Computed values

Q: What does ωB97M-V/SMD//B3LYP-D4 give for the intermediate in the aqueous cleavage of the Si-Cl bond of Si(SiH3)3-Cl (a cluster model of silicon after a halogen's etch) by HO2⁻ (keeping its O-O bond) (3 further explicit waters, etchant at 1 mol/L, associative path; at this point: adduct)?
A: The Wiberg bond order (WBO) of the silicon–chlorine bond to the leaving group is 0.21, the intrinsic atomic orbital (IAO) charge on the Si center is 0.40 e, the intrinsic atomic orbital (IAO) charge of the departing chlorine is -0.72 e and the Wiberg bond index (WBI) for the new Si-O bond is 0.55.

Task: estimate the ωB97M-V/SMD//B3LYP-D4 result for the second transition state in the aqueous cleavage of the Si-Cl bond of Si(SiH3)3-Cl (a cluster model of silicon after a halogen's etch) by HF (2 further explicit waters, etchant at 1 mol/L, associative path; at this point: Si-Cl breaks and H transfer).
Answer: Wiberg bond order (WBO) of the silicon–chlorine bond to the leaving group 0.10, intrinsic atomic orbital (IAO) charge on the Si center 0.48 e and intrinsic atomic orbital (IAO) charge of the departing chlorine -0.80 e